DFT results

Crystal  Symmetry  Case  Method  Result  lab value
triclinic Al8V7SiO28  P1, #1  -  HSE06  V/N 11.8 Å³ per atom  -
orthorhombic KGe3P3  Pnma, #62  -  r2SCAN+rVV10  V/N 23.9 Å³ per atom  -
monoclinic CaO2  C2/c, #15  -  r2SCAN  shear elastic modulus 56 GPa; Young's modulus 141 GPa  -
monoclinic Ti4Os5Ge  C2/m, #12  (001) slab  r2SCAN  γ_surf 3.09 J/m^2  -
orthorhombic RhPdGa  Pnma, #62  -  r2SCAN  V/N 14.1 Å³ per atom  -
triclinic Cu6PtO8  P-1, #2  -  r2SCAN  ρ 7.24 g/cm³; energy relative to the most stable decomposition products 48 meV/atom; energy of cohesion 4.14 eV per atom  -
triclinic Sn2GeF6  P-1, #2  -  r2SCAN  heat of formation -2.33 eV per atom  -
high-pressure delta-V2O5  -  -  r2SCANh  heat of formation -2.42 eV per atom  V2O5 (Pmmn): formation enthalpy -1552 kJ/mol (298 K)
tetragonal MnRuIrSn  P42/mmc, #131  -  r2SCAN  V/N 15.2 Å³ per atom  -
orthorhombic HgZnBe2Te4  P2221, #17  H_i  r2SCAN+rVV10, against HSE06's band edges  donor CTL below the CB minimum 1.26 eV; acceptor CTL w.r.t. VBM 0.85 eV; depth of the deepest CTL from the closest band edge 0.85 eV; ΔE_form(H_i, q = +1) at the VBM 1.21 eV  -
triclinic In7GeCAs7S32  P1, #1  spin-paired calculation  r2SCAN+rVV10  heat of formation -0.25 eV per atom  -
hexagonal HfTi2SbN2  P63/mmc, #194  (10-12) slab  PBEsol  work function Φ 3.40 eV  -
Sc2OsSi2  P4/mbm  -  r2SCAN  magnetic moment 0.00 Bohr magnetons per atom  -
tetragonal Ta33Ni7Si8  I422, #97  Va_Ta⁰, at the Ta-rich extreme  r2SCAN  energy of formation 0.42 eV  -
BaNb2O6  P-31m  -  r2SCAN  shear elastic modulus 35 GPa; Young's modulus 95 GPa  -
La2Pd2O5  P42/m  -  HSE06  calculated VBM–CBM gap 2.90 eV  -
monoclinic CoVO4  C2/m, #12  -  r2SCAN+U  magnetic moment 0.00 Bohr magnetons per atom  -
monoclinic Ag2Ga3AlO6(OH)2  Pm, #6  Zn_Ga  the study of a defect (r2SCAN+rVV10, against HSE06's band edges)  mid-gap defect formation energy in the most favourable chemical-potential limit 0.62 eV  -
wurtzite CuI  -  -  r2SCAN+rVV10  ρ 5.91 g/cm³; energy relative to the most stable decomposition products 28 meV/atom; energy of cohesion 2.96 eV per atom  CuI (F-43m): cohesive energy 2.66 eV per atom (heats of formation); CuI (marshite, γ, sphalerite type, F-43m): density 5.68 g/cm³
tetragonal Sc3Rh4Hg2H  I4/mmm, #139  -  PBEsol  heat of formation -0.63 eV per atom  -
MgAl2O4  P4122  -  r2SCAN  ρ 3.64 g/cm³; energy relative to the most stable decomposition products 20 meV/atom; energy of cohesion 6.13 eV per atom  MgAl2O4 (Fd-3m): cohesive energy 6.101 eV per atom; MgAl2O4 (spinel, Fd-3m): density 3.55 g/cm³
Fe3Ga2  C2/m  -  r2SCAN  calculated VBM–CBM gap 0.00 eV  -
monoclinic LiSrAlN2  P21/c, #14  -  r2SCAN  ρ 3.89 g/cm³; energy relative to the most stable decomposition products 40 meV/atom; energy of cohesion 4.39 eV per atom  -
chalcopyrite MgSiSb2  -  (102) slab  the study of adsorption in HSE06+D4 (starting from r2SCAN's structures)  S* adsorption energy ΔE_ads (hybrid DFT, HSE06+D4) -0.89 eV  -
orthorhombic Ag4Bi2O5  Pnna, #52  -  r2SCAN  shear elastic modulus 18 GPa; Young's modulus 48 GPa  -
hexagonal PbTa2PS2  P-6m2, #187  -  r2SCAN  shear elastic modulus 34 GPa; Young's modulus 91 GPa  -
GaCr3Te8  P-3m1  -  r2SCAN+rVV10  E_exfol 24.8 meV Å⁻²; E_exf (no vdW term) 9.6 meV Å⁻²  -
hexagonal TaSi2N4  P63/mmc, #194  (0001) slab  r2SCAN  γ_surf 0.06 J/m^2  -
rhombohedral TmLu3Al8  R3m, #160  -  phonons alone in r2SCAN, at 300 K  electronic mean free path ℓ at T = 300 K calculated with r²SCAN 7.5 nm  -
Li3AgIn4S8  P-4  -  r2SCAN  heat of formation -0.99 eV per atom  -
trigonal Mo4PdAuN2  P-3m1, #164  -  r2SCAN  bulk modulus K 263 GPa  -
Na5Bi6Te12  P2/m  (001) surface  r2SCAN+rVV10  work function Φ 5.84 eV  -